DFT results

[r2SCAN+U] spinel CrFeZnO4 [Imma]: max. atomic moment = 4.00 μB, saturation magnetization = 0.32 T, FM stabilisation energy against the most favourable competing order = -39 meV per magnetic atom
[DFT (r2SCAN)] NbMoO2 (niobium molybdenum oxide) [Pm] (remark: the magnetic order is undecided): max. atomic moment = 0.49 μB, saturation magnetization = 0.16 T, Fermi-level spin polarization magnitude = 21 %, FM stabilisation energy against the most favourable competing order = 7 meV per magnetic atom
[DFT (r2SCAN)] Mn2TcO6 (manganese technetium oxide) [P-31m]: max. atomic moment = 2.38 μB, saturation magnetization = 0.00 T, FM stabilisation energy against the most favourable competing order = -88 meV per magnetic atom
[r2SCAN+U] Zn2FeScO5 (zinc iron scandium oxide) [P63/mmc]: max. atomic moment = 3.76 μB, saturation magnetization = 0.00 T, FM stabilisation energy against the most favourable competing order = -237 meV per magnetic atom